Calculated properties

r2SCAN+rVV10 predicts that a two-dimensional GeSe monolayer with the SnS-type lattice (at +1% biaxial strain, uniform polarization reversal at fixed lattice, s is the path length over all atoms) (remark: not checked against measurements) has an energy relative to the start at s = 0.19 Å of 62.5 meV per 4-atom cell, an energy relative to the start at s = 0.42 Å of 296.6 meV per 4-atom cell, an energy relative to the start at s = 0.64 Å of 414.5 meV per 4-atom cell, an energy relative to the start at s = 0.94 Å of 271.4 meV per 4-atom cell and an energy relative to the start at s = 1.18 Å of 220.3 meV per 4-atom cell.